Simulation summary

crystal; symmetry; case; method; remark; result
Sr2RhCuO6; -; (100) slab, approximately 10 Å thick, with S on the outermost O sites; DFT (LDA); -; "density of states within about 0.2 eV of the Fermi level 0.627 states/eV per atom; spin polarisation near the Fermi level -22.50 %; largest spin moment on one atom 0.819 μB"
CuHfP2; P4/nmm; (101) facet, film thickness 9.9 Å; WC; -; work function 4.95 eV
Rb2NaP; P63/mmc; -; DFT-PBEsol; -; volume 33.0 Å³ per atom
In2AuCoSb2; R-3m; (11-20) facet, film thickness 8.9 Å; TM; doubtful: it includes the strain energy of another functional's geometry; surface energy 0.91 J/m²